Simulation summary

## Bi1 I6 Li2 Rb1 (Fm-3m, no. 225)
SevenNet-0 (machine-learned potential) results
volume: 53 Å³/atom

## B2Al3P4As (R3m)
LAK results
remark: doubtful: it includes the strain energy of another functional's geometry
formation energy: -0.3 eV/atom

## Al2PAs (Cm), at 3 GPa
GFN1-xTB (tight binding) results
volume: 21 Å³/atom

## SrPbSn2O6 (Amm2)
GGA-PBEsol results
volume: 13 Å³/atom

## smithsonite (ZnCO3), +0.8% biaxial strain parallel to (0001)
r2SCAN meta-GGA results
lattice constant a: 4.688 Å
lattice constant c: 14.84 Å
density: 4.423 g/cm³
mean distance to the nearest neighbour: 1.452 Å
shortest distance from C to its first shell of neighbours: 1.286 Å
longest distance from C to its first shell of neighbours: 1.286 Å
experimental value: unstrained ZnCO3 (R-3c): density 4398 kg/m³ (293 K); unstrained ZnCO3 (smithsonite, R-3c): a = 4.656, c = 15.027 Å

## S3 Te1 W2 (P3m1, no. 156), uniaxial strain ∥ [1-100]: -3.6%, transverse dimensions constant
PBE+D3(BJ) results
hole mass (harmonic mean over directions): 0.890 m_e
energy relative to the unstrained cell: 19.14 meV/atom
uniaxial stress, positive in tension: -9.257 GPa

## As3 Hg6 P1 (R-3m, no. 166), using the Cd6PAs3 cell parameters
DFT-LDA results
density of states at the Fermi level: 0.419 states/eV per atom

## Ge1 P1 Te2 Ti1, two-dimensional crystal
rev-vdW-DF2 results
remark: without LO-TO splitting
highest zone-center phonon: 277 cm-1

## Hf1 O8 Ti1 Zr2 (C222, no. 21), +2% biaxial strain parallel to (001)
LAK results
electron effective mass: 1.06 m_e

## Na1 O2 S1 Ta1 (P4/mmm, no. 123)
GGA-PBE results
calculated band gap: 1.4 eV

## B1 Sb2 Sc1 (Pmma, no. 51)
rev-vdW-DF2 results
density of states within about 0.2 eV of the Fermi level: 0.811 states/eV per atom

## Al1 C1 Ti1 W1 (P-3m1, no. 164)
WC results
calculated band gap: 0.0 eV

## L11 AgSbTe2
PBEsol+D3(BJ) results
calculated band gap: 0.0 eV
experimental value: AgSbTe2 (Fm-3m): band gap 0.01 eV (very narrow gap, indirect)

## O13 Pb4 Sb2 Zr2 (Imm2, no. 44), [100] axis strained uniaxially by -3.6%
r2SCAN meta-GGA results
remark: doubtful
hole mass (harmonic mean over directions): 1.092 m_e
energy relative to the unstrained cell: 13.04 meV/atom

## Ba2 O6 Sn1 Ti1 (Fm-3m, no. 225), -2% biaxial strain parallel to (001)
GGA-PBE results
static dielectric constant: 37

## cubic perovskite TlMnF3, [001] axis strained uniaxially by +0.75%
GGA-PBE results
largest spin moment on one atom: 4.409 μB
energy relative to the unstrained cell: 0.085 meV/atom
uniaxial stress, positive in tension: 0.528 GPa
experimental value: unstrained TlMnF3 (cubic perovskite, Pm-3m): ordered moment 4.9 μB (for Mn, 4.2 K, neutron diffraction)